First-principles data

MgZrTiO5 in Cmc21 | r²SCAN+D3(BJ)-ATM | mixing energy relative to MgTi₂O₅ and MgZr₂O₅ in the Cmcm structure: 15.21 meV per atom